Computed values

crystal	case	functional	remark	Fermi level position above the In0.5Ga0.5As VBM where the stable charge state changes between -2 and -3 [eV]
Ga vacancy near the interface of Al2O3 on In0.5Ga0.5As(001) with As surface termination	8.4 Å toward the In0.5Ga0.5As interior from interface 2, at the lower, As-terminated (001) face of In0.5Ga0.5As against Al2O3, 4 As neighbour shell	r2SCAN	one site in one model; one charge is only metastable; the same calculation in HSE06 missed its lab check	0.40